First-principles data

WC predicts that trigonal AlGaBAs3 (P3m1, No. 156) (under biaxial strain of +2% in the (11-20) plane) has an energy relative to the unstrained structure of 8.764 meV atom⁻¹ and a mean biaxial stress (tension positive) of 3.494 GPa.
PET-MAD-S 1.6 (machine-learned potential) predicts that wurtzite GaN (P63mc) (-2.25% biaxial strain in the (0001) plane, other dimensions held) has an energy relative to the unstrained structure of 17.91 meV atom⁻¹ and a mean biaxial stress (tension positive) of -11.77 GPa.
DFT-PBEsol gives hexagonal CdS (under biaxial strain of +0.5% in the (0001) plane) an energy relative to the unstrained structure of 0.239 meV atom⁻¹ and a mean biaxial stress (tension positive) of 0.476 GPa.
CHGNet 0.3.0 (machine-learned potential) gives ScAlN2 (P4/mmm) (-1.5% uniaxial strain along [110], other dimensions held) an energy relative to the unstrained structure of 2.131 meV atom⁻¹ and a σ (uniaxial, tension positive) of -4.635 GPa.
DFT-PBEsol predicts that tetragonal SnPb2S2Se (I4/mmm, No. 139) (under biaxial strain of +0.75% in the (001) plane) has an energy relative to the unstrained structure of 1.272 meV atom⁻¹ and a mean biaxial stress (tension positive) of 1.086 GPa.
Tersoff (force field) predicts that 6H-SiC (P63mc, No. 186) (uniaxial strain ε = +1.5% along [0001]) has an energy relative to the unstrained structure of 3.863 meV atom⁻¹ and a σ (uniaxial, tension positive) of 8.111 GPa.
GFN1-xTB (tight binding) gives rock-salt PbSe (under biaxial strain of +0.75% in the (001) plane) an energy relative to the unstrained structure of 2.586 meV atom⁻¹ and a mean biaxial stress (tension positive) of 2.088 GPa.
DFT-PBE predicts that cubic BaF2 (uniaxial strain ε = +3% along [110]) has an energy relative to the unstrained structure of 4.189 meV atom⁻¹ and a σ (uniaxial, tension positive) of 2.242 GPa.
GFN1-xTB (tight binding) predicts that tetragonal B2NAs (P-4m2, No. 115) (+2% biaxial strain parallel to (001), zero out-of-plane strain) has an energy relative to the unstrained structure of 11.77 meV atom⁻¹ and a mean biaxial stress (tension positive) of 9.364 GPa.
GFN1-xTB (tight binding) predicts that hexagonal close-packed Ti (under biaxial strain of -2.4% in the (0001) plane) has an energy relative to the unstrained structure of 18.78 meV atom⁻¹ and a mean biaxial stress (tension positive) of -7.194 GPa.
DFT-PBEsol predicts that tetragonal ordered In0.5Al0.5Sb (P-4m2, No. 115) (-2.25% biaxial strain parallel to (001), zero out-of-plane strain) has an energy relative to the unstrained structure of 11.56 meV atom⁻¹ and a mean biaxial stress (tension positive) of -2.712 GPa.
MACE-MPA-0 (machine-learned potential) gives Nb (Im-3m) (+1.5% biaxial strain in the (001) plane) an energy relative to the unstrained structure of 5.603 meV atom⁻¹ and a mean biaxial stress (tension positive) of 3.166 GPa.
rSCAN gives half-Heusler NiScSb (under biaxial strain of +1% in the (111) plane) an energy relative to the unstrained structure of 2.583 meV atom⁻¹ and a mean biaxial stress (tension positive) of 2.231 GPa.
MACE-MPA-0+D3(BJ) (machine-learned potential) gives rock-salt CaSe (uniaxial strain ε = +0.75% along [001]) an energy relative to the unstrained structure of 0.511 meV atom⁻¹ and a σ (uniaxial, tension positive) of 0.836 GPa.
SCAN predicts that rhombohedral HfSiC2 (R3m, No. 160) (under biaxial strain of -2.4% in the (0001) plane) has an energy relative to the unstrained structure of 17.51 meV atom⁻¹ and a mean biaxial stress (tension positive) of -9.233 GPa.
PET-OMAD-S (machine-learned potential) predicts that cubic ZnLiP (F-43m, No. 216) (uniaxially strained by -2.25% along [111], zero transverse strain) has an energy relative to the unstrained structure of 3.768 meV atom⁻¹ and a σ (uniaxial, tension positive) of -3.594 GPa.